DFT results

Task: estimate the DFT-r2SCAN result for Tc4GeAs3 (No. 146) (spin-restricted).
Answer: ρ 9.51 g cm⁻³, cohesive energy per atom 4.87 eV per atom and total density of states (TDOS) at E_F 0.762 per eV per atom

Task: estimate the r2SCAN+U result for BeMg2F6 (No. 62).
Answer: E_form -3.6 eV per atom